DFT results

compound; space group; case; functional; remark; surface energy per unit area [J/m2]
TaWN; P31m, trigonal; (10-10) slab, film 4.5 angstroms in thickness; HSE06 hybrid DFT; doubtful: it includes the strain energy of another functional's geometry; 2.76
CoGaGe; F-43m; (110) surface, 5.9 Å film; GGA-PBEsol; -; 1.39
PtPdSi4; R-3m, rhombohedral; (11-20) slab, film 8.2 angstroms in thickness; GGA-PBEsol; -; 1.03
Y3Pd3Ag2; P63/mcm; (10-11) surface, 8.8 Å film; HSE06 hybrid DFT; doubtful: it includes the strain energy of another functional's geometry; 1.20
Ni4ZnAl; C2/m, monoclinic; (100) slab, film 3.8 angstroms in thickness; DFT-LDA; doubtful: it includes the strain energy of another functional's geometry; 2.79
Mg4AgGa5; P4/mmm; (110) surface, 8.5 Å film; r2SCAN+SOC; doubtful: it includes the strain energy of another functional's geometry; 0.74
ordered In0.25Al0.75As; P3m1, trigonal; (11-20) slab, film 10.2 angstroms in thickness; DFT-LDA; doubtful: it includes the strain energy of another functional's geometry; 0.75
CoPd; P-6m2; (11-20) surface, 6.6 Å film; PET-OMat-S (machine-learned potential); -; 1.73
FeCoNi3; I4mm, tetragonal; (100) slab, film 6.1 angstroms in thickness; EAM (force field); -; 2.03
Eu2O2S; P-3m1, trigonal; (10-11) slab, film 11.9 angstroms in thickness; HISS; doubtful: it includes the strain energy of another functional's geometry; 1.75
La2NiSn4; Amm2; (110) surface, 8.0 Å film; r2SCAN+rVV10; doubtful: it includes the strain energy of another functional's geometry; 1.18
Na2Li2CaBi2; R-3m, rhombohedral; (11-20) slab, film 4.9 angstroms in thickness; r2SCAN meta-GGA; -; 0.48
Nb2Sn3; Cmce, orthorhombic; (110) slab, film 11.2 angstroms in thickness; HSE03; doubtful: it includes the strain energy of another functional's geometry; 1.07
SrFe2NAs; Cmcm, orthorhombic; (100) slab, film 5.8 angstroms in thickness; PET-OMat-S (machine-learned potential); -; 1.18
NiAuSn2; Pmmn, orthorhombic; (100) slab, film 7.7 angstroms in thickness; DFT-LDA; doubtful: it includes the strain energy of another functional's geometry; 0.89
InGeTe3; P2_1/m, monoclinic; (100) slab, film 11.1 angstroms in thickness; HSE06 hybrid DFT; doubtful: it includes the strain energy of another functional's geometry; 0.01